initially clean Al(111) after adsorption of 4.8 Br atoms per nm², periodic surface cell, 0.83 nm² in area by r2SCAN+rVV10 (remark: a rebuilt layer, which a real surface needn't reach; from a provisional projection) -> pre-modification mean ICOHP of intact back bonds to Al for lifted surface Al coordinated by 3 added Br -2.21 eV, modified-surface mean ICOHP for the intact backbonds to Al at a lifted surface Al atom that binds 3 of the introduced Br atoms -3.94 eV